Computed values

compound & symmetry & system & theory & result \\
\hline
hexagonal ordered Sc$_{0.5}$In$_{0.5}$N & P$\bar{6}$m2, No. 187 & under uniaxial strain of +3.6% in the [0001] direction & PET-OMat-S (machine-learned potential) & lowest zone-centre optic mode frequency (negative when imaginary) -142.0 cm^-1 \\
CsCl-type CuZr & - & (111) in-plane biaxial strain of -1.5% & DFT (LDA) & lowest zone-centre optic mode frequency (negative when imaginary) 155.5 cm^-1 \\
hexagonal ordered Ge$_{0.75}$Si$_{0.25}$ & P6$_3$mc, No. 186 & (0001) in-plane biaxial strain of -2.4% & MACE-MPA-0 (machine-learned potential) & lowest zone-centre optic mode frequency (negative when imaginary) 57.39 cm^-1 \\
tetragonal ordered Sn$_{0.5}$Si$_{0.5}$C & P$\bar{4}$m2, No. 115 & (100) in-plane biaxial strain of +0.5% & DFT-PBEsol & lowest zone-centre optic mode frequency (negative when imaginary) 229.5 cm^-1; one-third of the trace of the high-frequency dielectric tensor 8.552; isotropically averaged refractive index n(λ → ∞) 2.924 \\
L12 PdCu$_3$ & Pm$\bar{3}$m, No. 221 & (111) in-plane biaxial strain of +2% & DFT (r2SCAN) & lowest zone-centre optic mode frequency (negative when imaginary) 129.6 cm^-1 \\
tetragonal ordered Hg$_{0.8}$Cd$_{0.2}$Se$_{0.2}$Te$_{0.8}$ & I$\bar{4}$, No. 82 & - & DFT-PBEsol & lowest zone-centre optic mode frequency (negative when imaginary) 29.85 cm^-1 \\
tetragonal SrC$_2$ & I4/mmm, No. 139 & under uniaxial strain of +3% in the [110] direction & PBEsol+D4 & lowest zone-centre optic mode frequency (negative when imaginary) 153.7 cm^-1 \\
cubic ordered InP$_{0.25}$As$_{0.75}$ & P$\bar{4}$3m, No. 215 & - & DFT-PBEsol & lowest zone-centre optic mode frequency (negative when imaginary) 50.41 cm^-1 \\